Simulation summary

r2SCAN+SOC predicts that holes in cubic PtK$_2$ (#225) (remark: The undoped crystal's own electrons and holes change the coefficient by 10 μV/K or more up to 10¹⁸ per cm³ at 600 K and up to 10²⁰ at 900 K, and the second set's often at heavier doping and lower temperature too. Those values, of which some even have their sign reversed, hang on the gap, and on giving electrons and holes the same relaxation time. HSE06 gives these bands a gap of 1.79 eV; The holes are so heavy that they may hop rather than move in bands, which the calculation assumes) has a peak relaxation-time-normalized power factor at 300 K of 8.5 ×10¹⁰ W/(m K² s), a peak relaxation-time-normalized power factor at 600 K of 6.6 ×10¹⁰ W/(m K² s) and a peak relaxation-time-normalized power factor at 900 K of 5.1 ×10¹⁰ W/(m K² s).
r2SCAN gives tetragonal Ga$_2$ZnSe$_4$ (#111) (at a temperature of 600 K) a median mean free path Λ of thermal energy carriers of 39 nm, a median group velocity v$_g$ of the heat carriers of 2.1 km/s and a median phonon lifetime (heat-carrying modes) of 17 ps.
r2SCAN+U and HSE06 predicts that monoclinic TiCu$_3$O$_4$ (#10) has a ν of the strongest IR band of 280 cm⁻¹, a maximum IR mode intensity of 3308 km/mol, a ΣI_IR of 7341 km/mol and a wavenumber of the highest-lying longitudinal polar phonon of 776 cm⁻¹.
r2SCAN gives orthorhombic Ta$_2$CuO$_6$ a first moment of the normalized copper partial phonon density of states of 209 cm⁻¹, a first moment of the normalized tantalum partial phonon density of states of 170 cm⁻¹ and a first moment of the normalized oxygen partial phonon density of states of 450 cm⁻¹.
r2SCAN predicts that Ca2SeS (R-3m) has a temperature derivative of the conduction band minimum energy at 300 K without thermal expansion of -0.11 meV/K, a CBM ZPR (fixed lattice) of -57 meV and a CB edge energy shift ΔE$_c$ at 300 K excluding lattice expansion of -73 meV.
r2SCAN+U gives monoclinic Ni$_9$Mg$_2$O$_{13}$ (#12) a volume of 9.2 Å³ per atom.
HSE06 gives the Zn 2p3/2 core level of 4H-ZnS (P63mc) an E$_B$ measured from E$_{VBM}$ of 1017.88 eV.
r2SCAN gives tetragonal Zn$_{12}$Sm (#139) a one-dimensional rms displacement of Sm atoms at 298 K of 0.072 Å and a one-dimensional rms displacement of Zn atoms at 298 K of 0.103 Å.
HSE06+SOC gives holes in cubic double perovskite BiBaO$_3$ a Seebeck coefficient (1e+18 cm⁻³ doping, 300 K) of 444 μV K⁻¹, a Seebeck coefficient (1e+19 cm⁻³ doping, 300 K) of 443 μV K⁻¹, a Seebeck coefficient (1e+20 cm⁻³ doping, 300 K) of 247 μV K⁻¹ and a Seebeck coefficient (1e+21 cm⁻³ doping, 300 K) of 54 μV K⁻¹.
r2SCAN+rVV10 predicts that orthorhombic ZrMnBa$_2$Se$_5$ (#36) has a √⟨u_a²⟩ of Zr at 298 K of 0.109 Å, an rms displacement of Zr along the b axis at 298 K of 0.102 Å, an rms displacement of Zr along c at 298 K of 0.116 Å, a √⟨u_a²⟩ of Se at 298 K of 0.100 Å, an rms displacement of Se along the b axis at 298 K of 0.106 Å and an rms displacement of Se along c at 298 K of 0.113 Å.
r2SCAN predicts that orthorhombic Rh$_2$Ge (#62) has an electron–phonon coupling constant λ of 0.48, a partial λ of the lowest three phonon branches relative to λ$_{tot}$ of 16 %, a superconducting critical temperature T$_c$ of 0.96 K, an anisotropic superconducting transition temperature of 1.1 K, a Tc (McMillan) of 1.1 K and a Tc (Allen-Dynes) of 1.1 K.
HSE06+SOC gives orthorhombic ordered BaTe$_{0.5}$Se$_{1.5}$ (#71) an undoped Seebeck coefficient α at 300 K (scattering rate ∝ DOS) of -4 μV K⁻¹, an undoped Seebeck coefficient α at 600 K (scattering rate ∝ DOS) of -12 μV K⁻¹ and an undoped Seebeck coefficient α at 900 K (scattering rate ∝ DOS) of -32 μV K⁻¹.